Crystal & Space group & System & Theory & Remark & Result \\
\hline
CeSn & P63/mmc & (10-10) surface, 3.8 Å film & hybrid DFT (HSE06) & - & D(E) averaged from about 0.2 eV below to about 0.2 eV above E$_F$ 1.064 states/eV per atom \\
Ba-Ir-Pt-Ga compound BaIrPtGa$_2$ & P4/nmm, tetragonal & - & hybrid DFT (HSE06) & - & D(E) averaged from about 0.2 eV below to about 0.2 eV above E$_F$ 0.351 states/eV per atom \\
Ni-Ga compound Ni$_5$Ga$_6$ & Immm, orthorhombic & (001) facet, film 11.9 angstroms in thickness & vdW-DF-C09 & - & D(E) averaged from about 0.2 eV below to about 0.2 eV above E$_F$ 0.457 states/eV per atom \\
In4GaTe3Se2 & R-3m & (11-20) surface, 8.4 Å film & WC & - & D(E) averaged from about 0.2 eV below to about 0.2 eV above E$_F$ 0.294 states/eV per atom \\
dihafnium silicide & - & (10-10) film, approximately 12 Å thick, with Zr on the outermost Hf sites & DFT (r2SCAN) & - & D(E) averaged from about 0.2 eV below to about 0.2 eV above E$_F$ 0.663 states/eV per atom \\
titanium ruthenium silicide (TiRu$_2$Si) & - & (110) film, approximately 15 Å thick, with Pb on the outermost Si sites & WC & - & D(E) averaged from about 0.2 eV below to about 0.2 eV above E$_F$ 0.468 states/eV per atom \\
GaAl$_3$N$_3$Sb & P3m1, trigonal & sheet, 2-layer slab & DFT-LDA & doubtful & D(E) averaged from about 0.2 eV below to about 0.2 eV above E$_F$ 0.206 states/eV per atom \\
Ca3In3Sn2 & Cmcm & (110) surface, 8.7 Å film & HISS & - & D(E) averaged from about 0.2 eV below to about 0.2 eV above E$_F$ 0.519 states/eV per atom \\
Y6FeSn2 & P-62m & - & DFT (PBEsol) & - & D(E) averaged from about 0.2 eV below to about 0.2 eV above E$_F$ 0.821 states/eV per atom; spin polarization ratio near the Fermi energy -1.10 %; VRH shear modulus G 32.19 GPa; Hill-averaged Young's modulus 81.67 GPa; single-crystal elastic constant C11 103.3 GPa; single-crystal elastic constant C12 31.26 GPa \\
Y-Pt-Ag compound YPtAg & - & (010) film, thickness ≈ 14 Å, indices referred to the ordered cell, Lu substituted for the outermost Y & PBEsol+U & - & D(E) averaged from about 0.2 eV below to about 0.2 eV above E$_F$ 0.421 states/eV per atom \\
lanthanum tungsten molybdenum carbide (La$_2$WMoC$_3$) & Cm, monoclinic & - & BEEF-vdW & - & D(E) averaged from about 0.2 eV below to about 0.2 eV above E$_F$ 0.419 states/eV per atom \\
Hf$_2$CSb & R$\bar{3}$m, rhombohedral & (11$\bar{2}$0) facet, film 5.1 angstroms in thickness & DFT (PBEsol) & - & D(E) averaged from about 0.2 eV below to about 0.2 eV above E$_F$ 0.842 states/eV per atom \\